{"compound": "TiMoN2", "space_group": "P-6m2", "system": "+0.8% (0001) biaxial strain", "method": "LAK", "D(E) averaged from about 0.2 eV below to about 0.2 eV above E_F [states/eV per atom]": 0.271, "average v_F [10⁵ m/s]": 2.144}